Calculated properties

1. gaseous MgH(NEt2), name: (diethylamido)hydridomagnesium: G0W0@ωB97X-D3(BJ)//ωB97X-D3(BJ) (remark: not checked against measurements) binding energy of occupied level 14 (counted from the highest, with levels of like energy grouped) 20.2 eV, binding energy of occupied level 15 (counted from the highest, with levels of like energy grouped) 22.8 eV, binding energy of occupied level 16 (counted from the highest, with levels of like energy grouped) 24.5 eV, binding energy of occupied level 17 (counted from the highest, with levels of like energy grouped) 26.9 eV